CoSn-type PbRh(0001) surface / r2SCAN+rVV10 / surface energy σ: 1.19 J m-2
NSi3Th(10-12) surface (P-3m1) / r²SCAN / surface energy σ: 1.27 J m-2
CuMg2Zn3(11-23) surface (P63/mmc) / r²SCAN / surface energy σ: 1.24 J m-2
GeSe3Si(1 0 0) surface (P21/c) / r2SCAN+D4 / surface energy σ: 0.11 J m-2
Ba7O17V4(11-23) surface (R-3m) / r²SCAN (remark: perhaps lowered by a distortion) / surface energy σ: 0.59 J m-2
LiCu2NbS4 (P31), (20-21) surface / r²SCAN (remark: may be polar) / surface energy σ: 0.51 J m-2
Ag3As2O7(0 0 1) surface (Pnma) / r²SCAN / surface energy σ: 0.37 J m-2
cubic AgCl6Cs2Tl(2 1 1) surface / r2SCAN+rVV10 / surface energy σ: 0.38 J m-2
Zr4SiC3 (P63/mmc), (20-23) surface / r²SCAN / surface energy σ: 2.30 J m-2
GePa3(2 1 0) surface (I-42m) / r²SCAN / surface energy σ: 1.45 J m-2
AlCaLiN2(1 -1 0) surface (P-1) / r²SCAN / surface energy σ: 1.48 J m-2
AgInSeS (I212121), (102) surface / r2SCAN+rVV10 / surface energy σ: 0.54 J m-2
Ag3AlO4(1 0 0) surface (P-43n) / r²SCAN / surface energy σ: 0.69 J m-2
Ca3YSc8O16 (Pm), (101) surface / r²SCAN / surface energy σ: 1.39 J m-2
BeCo3U2(0001) surface (P63/mmc), NM calculation / GGA-PBEsol / surface energy σ: 2.74 J m-2
Au3Cs2Cu3S4(0001) surface (P-3m1), another termination / r2SCAN+rVV10 (remark: may be polar) / surface energy σ: 0.52 J m-2